First-principles data

tetragonal barium calcium tungsten oxide Ba2CaWO6 (space group I4/m, #87), La substitutional on Ca, in the growth limit that most favours this defect by r²SCAN with HSE06 band edges (remark: further charges may be stable) => formation energy ΔEf with the Fermi level at the center of the bandgap -1.21 eV
monoclinic Ca2Ba3Si2N6 (space group C2/c, #15), Pm substitutional on Ca, in the growth limit that most favours this defect by r²SCAN with HSE06 band edges (remark: further charges may be stable) => formation energy ΔEf with the Fermi level at the center of the bandgap 0.04 eV
wurtzite CdSe, La substitutional on Cd, in the growth limit that most favours this defect by r²SCAN+rVV10 with HSE06 band edges (remark: further charges may be stable) => formation energy ΔEf with the Fermi level at the center of the bandgap 0.64 eV
triclinic ordered Ga0.5Al1.5O3 (space group P-1, #2), Mg substitutional on Al, 2i site at (0.32, 0.08, 0.68), under the growth conditions most favorable for the defect by r²SCAN with HSE06 band edges (remark: further charges may be stable) => formation energy ΔEf with the Fermi level at the center of the bandgap 0.39 eV